Simulation summary

| formula | symmetry | theory | remark | formation energy [eV/atom] |
|---|---|---|---|---|
| As1 O4 Sb1 | I41md | vdW-DF-C09 | doubtful: it includes the strain energy of another functional's geometry | -1.15 |
| Mg1 Ni1 O2 | I41/amd | DFT-HSE06 | not the ground state | -2.14 |
| Ga3 Ge1 Ir4 | P4/mmm | DFT (LDA) | - | -0.32 |
| Au2 Sn1 Te4 Zn1 | I-4 | DFT-HSE06 | - | -0.26 |
| Cs2K2Mg4Sb3As | I4mm | DFT-r2SCAN | - | -0.75 |
| Hf2 S6 Se2 Sn1 Zr1 | Cm | rVV10 | - | -1.26 |
| Al1 Pt2 Sr1 Ti1 | I-4m2 | rSCAN | doubtful: it includes the strain energy of another functional's geometry | -0.93 |
| Ca2 La4 N1 P1 Sn2 | I4/mmm | WC | - | -1.00 |
| C1 Hf1 N3 Zr3 | Pmm2 | MS1 | - | -1.60 |
| antiperovskite La3AlN | Pm-3m | DFT-HSE06 | - | -0.84 |
| K2HfWO6 | Fm-3m | MS-B86bl | - | -2.40 |
| Fe4 Nb1 Sb4 V3 | P-43m | PET-OMat-S (machine-learned potential) | - | -0.23 |
| In1 N4 Sc2 Y1 | P-42m | rSCAN | - | -1.36 |
| Bi1 I1 Sr2 | R-3m | DFT-HSE06 | doubtful: it includes the strain energy of another functional's geometry | -1.42 |
| ordered PbS0.25Te0.75 | C2/m | DFT (LDA) | doubtful: it includes the strain energy of another functional's geometry | -0.38 |
| Co1 Cu1 Hf2 | Fm-3m | DFT-PBEsol | - | -0.24 |